tetragonal Fr4OCl2(100) (I4/mmm, tetragonal), 14.5 Å thin film by r2SCAN → surface formation energy 0.10 J/m2